Calculated properties

## 3C-SiC(001)–ScPd3 interface
r2SCAN with HSE06 band edges results
remark: this method failed its lab check
electron injection barrier: 0.67 eV
hole injection barrier: 1.55 eV

## MoSi2-type TaNi2(110)/cubic AlP(110)
r2SCAN+rVV10 with HSE06 band edges results
remark: this method failed a lab check: a barrier's change between two metals on one substrate
electron injection barrier: 0.69 eV
hole injection barrier: 1.57 eV

## β-MoTe2(001)/hexagonal InGaO3(10-12)
r2SCAN+rVV10 with HSE06 band edges results
remark: this method failed a lab check: a barrier's change between two metals on one substrate
electron injection barrier: -0.12 eV
hole injection barrier: 3.41 eV

## orthorhombic PtSi(011)/hexagonal BN(0001)
r2SCAN+rVV10 with HSE06 band edges results
remark: this method failed a lab check: a barrier's change between two metals on one substrate
electron injection barrier: 3.39 eV
hole injection barrier: 2.13 eV

## V3B2 on ZnO(10-10)
r2SCAN with HSE06 band edges results
remark: this method failed its lab check
electron injection barrier: -0.03 eV
hole injection barrier: 2.53 eV

## cubic NiAl(110)/cubic Tl2PtCl6(110)
r2SCAN+rVV10 with HSE06 band edges results
remark: this method failed a lab check: a barrier's change between two metals on one substrate
electron injection barrier: 0.82 eV
hole injection barrier: 1.74 eV

## interface between AgMg(110) and diamond-type C(110)
r2SCAN+rVV10 with HSE06 band edges results
electron injection barrier: 4.05 eV

## P63/mmc Ti3Al(0001) on P-3m1 CaZn2As2(0001)
r2SCAN+rVV10 with HSE06 band edges results
remark: this method failed a lab check: a barrier's change between two metals on one substrate
electron injection barrier: 0.73 eV
hole injection barrier: 0.49 eV

## TaMoN on diamond(111)
r2SCAN with HSE06 band edges results
remark: this method failed its lab check
electron injection barrier: 4.47 eV
hole injection barrier: 0.83 eV

## SiGe(110)–Ti3Ga interface
r2SCAN with HSE06 band edges results
remark: this method failed its lab check
electron injection barrier: 0.62 eV
hole injection barrier: 0.41 eV

## Cr3Si on Si(001), with segregated Se
r2SCAN with HSE06 band edges results
remark: this method failed its lab check
electron injection barrier: 0.43 eV
hole injection barrier: 0.69 eV

## orthorhombic Zr3AlN(001)/hexagonal CaP(10-10)
r2SCAN+rVV10 with HSE06 band edges results
remark: this method failed a lab check: a barrier's change between two metals on one substrate
electron injection barrier: 0.16 eV
hole injection barrier: 0.87 eV

## interface between Rh(001) and CaF2(111)
r2SCAN+rVV10 with HSE06 band edges results
electron injection barrier: 4.35 eV

## Si(110)–TiZn3 interface
r2SCAN with HSE06 band edges results
remark: this method failed its lab check
electron injection barrier: 0.35 eV
hole injection barrier: 0.77 eV

## rutile RuO2(110)/cubic CsHgF3(100)
r2SCAN+rVV10 with HSE06 band edges results
remark: this method failed a lab check: a barrier's change between two metals on one substrate
electron injection barrier: 0.24 eV
hole injection barrier: 2.10 eV

## tetragonal Ir3Si(001)/tetragonal SrTiN2(001)
r2SCAN+rVV10 with HSE06 band edges results
remark: this method failed a lab check: a barrier's change between two metals on one substrate
electron injection barrier: 0.18 eV
hole injection barrier: 1.74 eV